* zinc-blende ZnS (F-43m), (110) surface, 11.4 Å film: DFT (LDA) (remark: doubtful: it includes the strain energy of another functional's geometry) surface energy per unit area 0.76 J/m2
* RuCuAl4 (R-3m), (11-20) surface, 4.0 Å film: PET-OMat-S (machine-learned potential) surface energy per unit area 1.28 J/m2
* CrMoCN (P3m1), (11-20) surface, 7.0 Å film: SevenNet-l3i5 (machine-learned potential) surface energy per unit area 2.16 J/m2
* WMoC (P3m1), (11-20) surface, 4.5 Å film: vdW-DF (remark: doubtful: it includes the strain energy of another functional's geometry) surface energy per unit area 3.00 J/m2
* Ge3C (P-6m2), (11-20) surface, 9.0 Å film: DFT-PBEsol surface energy per unit area -0.02 J/m2
* TiSi (Cmmm), (010) surface, 4.1 Å film: PW91 (remark: doubtful: it includes the strain energy of another functional's geometry) surface energy per unit area 0.97 J/m2
* Ga5AlAs6 (Cm), (010) surface, 6.1 Å film: SevenNet-0 (machine-learned potential) surface energy per unit area 0.54 J/m2
* Si3C2Ge (C2), (100) surface, 15.2 Å film: PW91 (remark: doubtful: it includes the strain energy of another functional's geometry) surface energy per unit area 0.88 J/m2
* ordered Ge0.5Si0.5O2 (C222_1), (110) surface, 10.0 Å film: DFT-PBE (remark: doubtful: it includes the strain energy of another functional's geometry) surface energy per unit area 1.09 J/m2
* ordered Sn0.5Ge0.5S0.5Te0.5 (R3m), (11-20) surface, 4.2 Å film: DFT (LDA) (remark: doubtful: it includes the strain energy of another functional's geometry) surface energy per unit area 0.32 J/m2
* β-Y2Si2O7 (C2/m), (110) surface, 5.4 Å film: SevenNet-l3i5 (machine-learned potential) surface energy per unit area 1.04 J/m2
* Sr2AgAuBi2 (P-6m2), (11-20) surface, 4.9 Å film: PET-OMAD-S (machine-learned potential) surface energy per unit area 0.62 J/m2
* rock salt HfN (Fm-3m), (001) surface, 11.2 Å film: DFT-PBE (remark: doubtful: it includes the strain energy of another functional's geometry) surface energy per unit area 1.36 J/m2
* SnSb (P4/mmm), (110) surface, 8.7 Å film: PET-OMat-S (machine-learned potential) surface energy per unit area 0.32 J/m2
* WNb (Cmmm), (100) surface, 8.0 Å film: PET-OMat-S (machine-learned potential) surface energy per unit area 3.05 J/m2
* AlTaCSi (R3m), (11-20) surface, 4.6 Å film: DFT-r2SCAN (remark: doubtful: it includes the strain energy of another functional's geometry) surface energy per unit area 2.02 J/m2
* stishovite (SiO2) (P4_2/mnm), (001) surface, 16.2 Å film: DFT-r2SCAN surface energy per unit area 2.90 J/m2 [experimental value: SiO2 (amorphous): mean surface energy = 0.26 J/m² (296 K, total surface energy (enthalpy), heat of solution)]
* MgHg2 (I4/mmm), (110) surface, 8.3 Å film: PET-OMat-S (machine-learned potential) surface energy per unit area 0.26 J/m2
* Mn2IrPt (C2/m), (001) surface, 4.3 Å film: DFT-r2SCAN (remark: not the ground state; doubtful: it includes the strain energy of another functional's geometry) surface energy per unit area 1.33 J/m2
* TaIrSi2 (Pmn2_1), (100) surface, 8.3 Å film: DFT (LDA) (remark: doubtful: it includes the strain energy of another functional's geometry) surface energy per unit area 1.67 J/m2
* WSBr (F-43m), (001) surface, 10.1 Å film: PW91 (remark: doubtful: it includes the strain energy of another functional's geometry) surface energy per unit area 0.32 J/m2
* brookite TiO2, (010) surface, 9.2 Å film: PBE+U (remark: doubtful: it includes the strain energy of another functional's geometry) surface energy per unit area 1.23 J/m2 [experimental value: TiO2 (brookite, Pbca): mean surface energy = 1 J/m² (calorimetry)]
* delta′-Ti2N (I4_1/amd), (001) surface, 6.6 Å film: DFT-r2SCAN (remark: doubtful: it includes the strain energy of another functional's geometry) surface energy per unit area 2.00 J/m2
* Al4P3As (R3m), (11-20) surface, 5.9 Å film: PBE+D3(BJ) (remark: doubtful: it includes the strain energy of another functional's geometry) surface energy per unit area 1.13 J/m2